Simulation summary

[HSE06-D3(BJ)//r²SCAN+rVV10] amorphous SiO2 with 4.1 OH/nm², GaCl3 adsorbed on a full inhibitor layer of (dimethylamino)trimethylsilane (bound by SiMe3(NMe2) + H* → SiC3H9* + C2H7N; 2.8 per nm²), slab cell with a surface area of 1.45 nm² (remark: not checked against measurements; one patch of a glass that a learned potential made; the slab has a lower form): molecular adsorption energy, E(surface + molecule) − E(surface) − E(molecule) = -0.76 eV
[optB88-vdW//r²SCAN+rVV10] amorphous HfO2 with 6.7 OH/nm², reaction [C4H9S]* + InMe3 → Me* + [C4H9S]InMe2 (InMe3 = trimethylindium) at a full inhibitor layer of butanethiol (bound by BuSH + OH* → C4H9S* + H2O; 3.3 per nm²), slab cell with a surface area of 1.19 nm² (remark: not checked against measurements; from a constrained structure, not a true saddle; one patch of a glass that a learned potential made; the products lie above the transition state): TS energy relative to separated reactants = -0.11 eV
[rev-vdW-DF2//r²SCAN+rVV10] clean Ru(0001), H2O adsorbed on a full inhibitor layer of methanethiol (bound by MeSH → CH3S* + ½ H2; 6.3 per nm²), slab cell with a surface area of 1.57 nm² (remark: r2SCAN+rVV10 missed its lab check on layers' densities and losses): molecular adsorption energy, E(surface + molecule) − E(surface) − E(molecule) = -0.46 eV
[r²SCAN+rVV10] W(110) + (2×1)-O(3-fold hollow) at θ = 1/2, tricarbonyl(trimethylenemethane)ruthenium adsorbed on a full inhibitor layer of aniline (bound by aniline → C6H6N* + ½ H2; 3.5 per nm²), slab cell with a surface area of 1.70 nm²: nearest-neighbor distance from the molecule's C to inhibitor H = 2.64 angstrom, z-position of the precursor Ru relative to the top heavy atom of the undisturbed layer = 3.5 angstrom, net charge of the adsorbed molecule by Bader charge analysis = -0.01 e
[transition-state theory on optB88-vdW//r²SCAN+rVV10] bare TiN(100), reaction C2H5O* → C2H5* + O* at a full inhibitor layer of ethanol (bound by EtOH → C2H5O* + ½ H2; 6.7 per nm²), 1.78 nm² cell (remark: r2SCAN+rVV10 missed its lab check on layers' densities and losses; the products may lie far above their lowest places; with estimated vibrations): common logarithm of the rate coefficient for the reverse process (per second) at 250 °C = 2.8
[optB88-vdW//r²SCAN+rVV10] clean Cu(110), MoO2Cl2 adsorbed on a full inhibitor layer of (dimethylamino)trimethylsilane (bound by SiMe3(NMe2) → SiC5H14N* + ½ H2; 1.9 per nm²), less one molecule per cell,, slab cell with a surface area of 1.08 nm² (remark: not checked against measurements): molecular adsorption energy, E(surface + molecule) − E(surface) − E(molecule) = -2.01 eV
[optB88-vdW//r²SCAN+rVV10] amorphous Si3N4 with 4.3 NH2 and 4.3 NH per nm², carrying the product of N-H* + Ru(cymene)(chd) → N-Ru(cymene)(chd·H)*, reaction Ru(cymene)(chd·H)* + H2 → RuH(cymene)(chd·H)* + H* (with that H on an atom that held the fragment), slab cell with a surface area of 1.16 nm² (remark: not checked against measurements; a lower path may exist; its edge-sharing tetrahedra may be unusually reactive; one patch of a glass that a learned potential made; the reference surface relaxed to a lower form; the slab has a lower form; the surface rearranged as it relaxed): activation barrier relative to the adsorbed state = 1.18 eV, TS energy relative to separated reactants = 1.04 eV
[transition-state theory on optB88-vdW//r²SCAN+rVV10] wurtzite CoO(0001) with 5.7 bridging OH per nm² (a model of native cobalt oxide), reaction O-H* + MoO2Cl2 → O-MoO2Cl* + HCl at a full inhibitor layer of 3-hexyne (bound by hexyne + H* → C6H11*; 2.8 per nm²), less one molecule per cell,, at a gas pressure of 10 Pa, in a 1.40 nm² simulation cell (remark: not checked against measurements; other bonds change too; this method nearly closes the oxide's gap; with estimated vibrations): common logarithm of the rate coefficient for the reverse process (per second) at 400 °C = 10.0